third intermediate in the aqueous cleavage of the Si-N bond of Si(NH2)3-N(SiH3)2 (a cluster model of silicon nitride) by water (helped by HF), 3 further explicit waters, etchant at 1 mol/L, associative path; at this point: adduct | B3LYP-D4/C-PCM | interatomic distance r(Si-N) for the bond to the departing group: 1.765 Å | new Si–O bond length: 1.651 Å | angle θ between the newly formed bond and the bond to the leaving group (LG): 113 degrees
second TS of Si-N bond scission by H3PO4 in aqueous solution (Si(NH2)3-NHSiH3 cluster model of silicon nitride), 3 further explicit waters, etchant at 1 mol/L, associative path; at this point: 2 H transfers | B3LYP-D4/C-PCM | interatomic distance r(Si-N) for the bond to the departing group: 1.739 Å | imaginary-mode frequency νi (magnitude): 804 cm-1
third transition state for H3PO4-assisted hydrolysis of the Si–N bond in the silicon nitride cluster model Si(NH2)2F-N(SiH3)2 in aqueous solution, 3 further explicit waters, etchant at 1 mol/L, associative path; at this point: H transfer | B3LYP-D4/C-PCM | interatomic distance r(Si-N) for the bond to the departing group: 1.739 Å | imaginary-mode frequency νi (magnitude): 182 cm-1
first transition structure in the reaction where the HF2⁻ anion cleaves the Si–N bond of Si(NH2)(OH)2–N(SiH3)2 (a molecular model of silicon nitride) in water, 3 further explicit waters, etchant at 1 mol/L, associative path; at this point: Si-F forms | B3LYP-D4/C-PCM | interatomic distance r(Si-N) for the bond to the departing group: 1.714 Å | imaginary-mode frequency νi (magnitude): 167 cm-1 | forming Si–F bond distance: 2.381 Å | bond angle between the attacking and departing groups: 89 degrees
first intermediate in the aqueous cleavage of the Si-N bond of Si(NH2)2(OH)-NHSiH3 (a cluster model of silicon nitride) by HF with acetic acid, 3 further explicit waters, etchant at 1 mol/L, its parts already together, associative path; at this point: adduct | B3LYP-D4/C-PCM | interatomic distance r(Si-N) for the bond to the departing group: 1.728 Å | new Si–F bond length: 1.720 Å | angle θ between the newly formed bond and the bond to the leaving group (LG): 91 degrees
first transition structure in the reaction where the HF2⁻ anion cleaves the Si–N bond of Si(NH2)3–N(SiH3)2 (a molecular model of silicon nitride) in water, 3 further explicit waters, etchant at 1 mol/L, associative path; at this point: Si-F forms | B3LYP-D4/C-PCM | interatomic distance r(Si-N) for the bond to the departing group: 1.728 Å | imaginary-mode frequency νi (magnitude): 106 cm-1 | forming Si–F bond distance: 2.375 Å | bond angle between the attacking and departing groups: 79 degrees
third intermediate in the aqueous cleavage of the Si-N bond of SiF3-NHSiH3 (a cluster model of silicon nitride) by HF2⁻ with NH4⁺, 3 further explicit waters, etchant at 1 mol/L, its parts already together, associative path; at this point: adduct | B3LYP-D4/C-PCM | interatomic distance r(Si-N) for the bond to the departing group: 1.963 Å
fourth intermediate in the aqueous cleavage of the Si-N bond of Si(NH2)2F-NHSiH3 (a cluster model of silicon nitride) by water (helped by NH3), 3 further explicit waters, etchant at 1 mol/L, associative path; at this point: adduct | B3LYP-D4/C-PCM | interatomic distance r(Si-N) for the bond to the departing group: 1.973 Å | new Si–O bond length: 1.605 Å | angle θ between the newly formed bond and the bond to the leaving group (LG): 94 degrees